Crystal, Symmetry, System, Functional, DOS within ~0.4 eV of EF [states/eV per atom]
rock-salt GaTe, Fm-3m, "B substituting for Te, 1 in 16", hybrid DFT (HSE06), 0.312